Relaxed structures from a DFT study of Sb2Te3 (R-3m); tetradymite structure, in shear on (0001) along [1-100]

They can include metastable forms, forms that only their symmetry keeps from distorting, and reference structures, such as a clean host or a free molecule. Many lattices were held, and may come from another functional.

The crystal (Sb2Te3), relaxed in r2SCAN+rVV10 with its shear strain held at 1.4% and its other strains free:
{"group": "C2/m", "cell": {"a": 7.412, "b": 4.304, "c": 10.596, "beta": 102.68}, "sites": [["Sb", "4i", 0.1047, 0.5, 0.8085], ["Te", "2a", 0, 0, 0], ["Te", "4i", 0.219, 0, 0.6441]]}

The crystal (Sb2Te3), relaxed in r2SCAN+rVV10 with its shear strain held at 3.5% and its other strains free:
{"group": "C2/m", "cell": {"a": 7.389, "b": 4.312, "c": 10.592, "beta": 101.44}, "sites": [["Sb", "4i", 0.11, 0.5, 0.8092], ["Te", "2a", 0, 0, 0], ["Te", "4i", 0.2279, 0, 0.6453]]}

The crystal (Sb2Te3), relaxed in r2SCAN+rVV10 with its shear strain held at 7% and its other strains free:
{"group": "C2/m", "cell": {"a": 7.368, "b": 4.314, "c": 10.644, "beta": 99.37}, "sites": [["Sb", "4i", 0.12, 0.5, 0.8112], ["Te", "2a", 0, 0, 0], ["Te", "4i", 0.2456, 0, 0.6491]]}

The crystal (Sb2Te3), relaxed in r2SCAN+rVV10 with its shear strain held at 4.37% and its other strains free:
{"group": "C2/m", "cell": {"a": 7.381, "b": 4.315, "c": 10.602, "beta": 100.92}, "sites": [["Sb", "4i", 0.1122, 0.5, 0.3096], ["Te", "2c", 0, 0, 0.5], ["Te", "4i", 0.2319, 0, 0.1463]]}

The crystal (Sb2Te3), relaxed in r2SCAN+rVV10 with its shear strain held at 6.12% and its other strains free:
{"group": "C2/m", "cell": {"a": 7.37, "b": 4.316, "c": 10.626, "beta": 99.89}, "sites": [["Sb", "4i", 0.1173, 0.5, 0.3106], ["Te", "2c", 0, 0, 0.5], ["Te", "4i", 0.2409, 0, 0.1481]]}

The crystal (Sb2Te3), relaxed in r2SCAN+rVV10 with its shear strain held at 5.25% and its other strains free:
{"group": "C2/m", "cell": {"a": 7.374, "b": 4.316, "c": 10.613, "beta": 100.4}, "sites": [["Sb", "4i", 0.1147, 0.5, 0.3101], ["Te", "2c", 0, 0, 0.5], ["Te", "4i", 0.2362, 0, 0.1471]]}

The crystal (Sb2Te3), relaxed in rev-vdW-DF2 with its shear strain held at 1.4% and its other strains free:
{"group": "C2/m", "cell": {"a": 7.459, "b": 4.339, "c": 10.455, "beta": 102.95}, "sites": [["Sb", "4i", 0.103, 0.5, 0.305], ["Te", "2c", 0, 0, 0.5], ["Te", "4i", 0.2158, 0, 0.1371]]}

The crystal (Sb2Te3), relaxed in rev-vdW-DF2 with its shear strain held at 3.5% and its other strains free:
{"group": "C2/m", "cell": {"a": 7.428, "b": 4.352, "c": 10.446, "beta": 101.71}, "sites": [["Sb", "4i", 0.1077, 0.5, 0.8057], ["Te", "2a", 0, 0, 0], ["Te", "4i", 0.2238, 0, 0.6384]]}

The crystal (Sb2Te3), relaxed in rev-vdW-DF2 with its shear strain held at 7% and its other strains free:
{"group": "C2/m", "cell": {"a": 7.395, "b": 4.355, "c": 10.52, "beta": 99.59}, "sites": [["Sb", "4i", 0.1177, 0.5, 0.3082], ["Te", "2c", 0, 0, 0.5], ["Te", "4i", 0.2412, 0, 0.1431]]}

The crystal (Sb2Te3), relaxed in rev-vdW-DF2 with its shear strain held at 4.37% and its other strains free:
{"group": "C2/m", "cell": {"a": 7.416, "b": 4.355, "c": 10.458, "beta": 101.17}, "sites": [["Sb", "4i", 0.1097, 0.5, 0.3062], ["Te", "2c", 0, 0, 0.5], ["Te", "4i", 0.2275, 0, 0.1394]]}

The crystal (Sb2Te3), relaxed in rev-vdW-DF2 with its shear strain held at 6.12% and its other strains free:
{"group": "C2/m", "cell": {"a": 7.4, "b": 4.356, "c": 10.494, "beta": 100.12}, "sites": [["Sb", "4i", 0.1148, 0.5, 0.3075], ["Te", "2c", 0, 0, 0.5], ["Te", "4i", 0.2363, 0, 0.1416]]}

The crystal (Sb2Te3), relaxed in rev-vdW-DF2 with its shear strain held at 5.25% and its other strains free:
{"group": "C2/m", "cell": {"a": 7.407, "b": 4.356, "c": 10.476, "beta": 100.64}, "sites": [["Sb", "4i", 0.1121, 0.5, 0.8069], ["Te", "2a", 0, 0, 0], ["Te", "4i", 0.2317, 0, 0.6405]]}
